DFT results

According to PBEsol+DMFT, a free-standing 2D crystal of monoclinic VTe2 (1 layer) has a max. long-lived d moment (PM state) of 1.121 Bohr magnetons, a largest instantaneous d-electron local moment of 2.168 Bohr magnetons and a quasiparticle mass renormalization of 2.154.